{"formula": "wurtzite gallium mononitride", "case": "complex formed by oxygen at the nitrogen position and silicon at the gallium position (O_N–Si_Ga)", "xc": "DFT-r2SCAN", "lowest energy found relative to the nearest pair (charge +2, 3.23 Å apart) [eV]": -0.38, "lowest energy found relative to the nearest pair (charge +2, 3.73 Å apart) [eV]": -0.41, "lowest energy found relative to the nearest pair (charge +2, 3.74 Å apart) [eV]": -0.39, "lowest energy found relative to the nearest pair (charge +2, 4.54 Å apart) [eV]": -0.43}
{"formula": "baddeleyite-type hafnium(IV) oxide", "case": "complex formed by carbon at the oxygen position and tin at the hafnium position (C_O–Sn_Hf)", "xc": "DFT-r2SCAN", "lowest energy found relative to the nearest pair (charge -2, 3.84 Å apart) [eV]": 0.86, "lowest energy found relative to the nearest pair (charge -2, 4.02 Å apart) [eV]": 0.91, "lowest energy found relative to the nearest pair (charge -2, 4.24 Å apart) [eV]": 0.79, "lowest energy found relative to the nearest pair (charge -2, 4.36 Å apart) [eV]": 0.83, "lowest energy found relative to the nearest pair (charge -2, 4.45 Å apart) [eV]": 0.87, "lowest energy found relative to the nearest pair (charge -2, 4.49 Å apart) [eV]": 0.86}